Simulation summary

With r²SCAN+rVV10, we obtain for AgCaNSr2 in No. 123 an electron occupation of the 4d subshell per silver atom of 9.9, a DOS-weighted average of E − E_F over occupied Ag 4d states of -4.78 eV, an electron occupation of the 2p subshell per nitrogen atom of 4.9 and a DOS-weighted average of E − E_F over occupied N 2p states of -1.79 eV.
With r2SCAN meta-GGA, we obtain for FeIn4Ir5 in No. 123 an electron occupation of the 5p subshell per indium atom of 2.1 and a DOS-weighted average of E − E_F over occupied In 5p states of -4.56 eV.
With r2SCAN meta-GGA, we obtain for CuGa3 in No. 123 an electron occupation of the 3d subshell per copper atom of 9.7, a DOS-weighted average of E − E_F over occupied Cu 3d states of -3.67 eV, an electron occupation of the 4s subshell per gallium atom of 1.2, a DOS-weighted average of E − E_F over occupied Ga 4s states of -5.76 eV, an electron occupation of the 4p subshell per gallium atom of 2.0 and a DOS-weighted average of E − E_F over occupied Ga 4p states of -4.51 eV.
Calculations on As4CaSr5 in No. 71 with r²SCAN+rVV10 yield an electron occupation of the 4s subshell per arsenic atom of 1.8, a DOS-weighted average of E − E_F over occupied As 4s states of -9.86 eV, an electron occupation of the 4p subshell per arsenic atom of 4.9 and a DOS-weighted average of E − E_F over occupied As 4p states of -1.79 eV.